(0001) plane of graphite, one impact of a neutral 36 eV Ar atom, incident along the normal, aimed at a point 0.1 Å from the highest C atom, on a line that passes 0.10 Å from C at the top and 1.36 Å from C at the top, slab at 0 K, at the moment of the greatest force on the projectile / RPBE on r2SCAN geometries (remark: not checked against measurements; one trajectory, not a mean) / E_pot relative to the resting slab plus the isolated projectile: 18.70 eV
bare Mo(110), one impact of a neutral 15 eV Ar atom, incident along the normal, on a line that passes 0.87 Å from Mo at the top and 0.84 Å from Mo 2.1 Å below the top, slab at 0 K, at the moment of the greatest force on the projectile / r2SCAN (remark: not checked against measurements; one trajectory, not a mean) / E_pot relative to the resting slab plus the isolated projectile: 9.68 eV
bare Pt(111) slab, one impact of a neutral 6.8 eV Xe atom, polar angle of incidence 30°, impact parameters of 1.38 Å and 1.86 Å with respect to two first-layer Pt atoms, surface temperature 0 K, evaluated when the force on the projectile peaks / PBEsol on r2SCAN geometries (remark: not checked against measurements; one trajectory, not a mean) / E_pot relative to the resting slab plus the isolated projectile: 2.61 eV
(100)-oriented Si slab with a 2×1 reconstruction and every dimer atom singly terminated by Cl, one impact of a neutral 15 eV Ar atom, incident along the normal, aimed at a point 0.1 Å from the highest Si atom, on a line that passes 0.75 Å from Cl 1.9 Å above the top and 0.10 Å from Si at the top, slab at 0 K, at the moment of the greatest force on the projectile / r2SCAN (remark: not checked against measurements; one trajectory, not a mean) / E_pot relative to the resting slab plus the isolated projectile: 6.93 eV
bare W(100) slab, one impact of a neutral 15 eV He atom, incident along the normal, on a line that passes 1.21 Å from W at the top and 1.58 Å from W at the top, slab at 0 K, at the moment of the greatest force on the projectile / r2SCAN+rVV10 on r2SCAN geometries (remark: not checked against measurements; one trajectory, not a mean) / E_pot relative to the resting slab plus the isolated projectile: 12.65 eV
bare Cu(111), one impact of a neutral 25 eV O atom, incident along the normal, aimed at a point 0.1 Å from the highest Cu atom, on a line that passes 0.10 Å from Cu at the top and 1.36 Å from Cu 2.1 Å below the top, slab at 0 K, at the moment of the greatest force on the projectile / r2SCAN+rVV10 on r2SCAN geometries (remark: not checked against measurements; one trajectory, not a mean) / E_pot relative to the resting slab plus the isolated projectile: 19.80 eV
m-HfO2(-111) fluorinated to 18.3 F atoms/nm², one impact of a neutral 25 eV Ar atom, incident along the normal, aimed at a point 0.1 Å from the highest atom, which is F, on a line that passes 0.08 Å from F 1.8 Å above the top and 0.69 Å from Hf at the top, slab at 0 K, at the moment of the greatest force on the projectile / r2SCAN (remark: not checked against measurements; one trajectory, not a mean) / E_pot relative to the resting slab plus the isolated projectile: 12.07 eV
rearranged form of amorphous SiO2 with F, one impact of a neutral 5 eV H atom, incident along the normal, on a line that passes 0.56 Å from F 1.4 Å below the top and 0.92 Å from Si 2.3 Å below the top, slab at 0 K, at the moment of the greatest force on the projectile / r2SCAN (remark: not checked against measurements; one trajectory, not a mean; a learned potential made the glass) / E_pot relative to the resting slab plus the isolated projectile: 3.70 eV
bare Ru(0001) slab, one impact of a neutral 15 eV Ar atom, incident along the normal, aimed at a point 0.1 Å from the middle of the widest gap between the top atoms, on a line that passes 1.46 Å from Ru at the top and 1.58 Å from Ru at the top, slab at 0 K, at the moment of the greatest force on the projectile / RPBE on r2SCAN geometries (remark: not checked against measurements; one trajectory, not a mean) / E_pot relative to the resting slab plus the isolated projectile: 11.77 eV